Crystal & System & Functional & Remark & Bader charge of the reacting O atom at the transition state [e] & Bader charge of the reacting Si atom at the transition state [e] & Bader charge of the reacting Zn atom at the transition state [e] & Bader charge of the reacting C atom at the transition state [e] \\
\hline
amorphous SiO$_2$ film surface with an areal OH density of 4.1/nm² & reaction O-[C3H9Si]* + ZnEt2 → O-ZnEt* + [C3H9Si]Et (ZnEt2 = diethylzinc) at a full inhibitor layer of (dimethylamino)trimethylsilane (bound by SiMe3(NMe2) + H* → SiC3H9* + C2H7N; 2.8 per nm²), less one molecule per cell,, 1.45 nm² cell & r²SCAN+rVV10 & one patch of a glass that a learned potential made; the slab has a lower form & -1.62 & 2.89 & 1.01 & -0.53 \\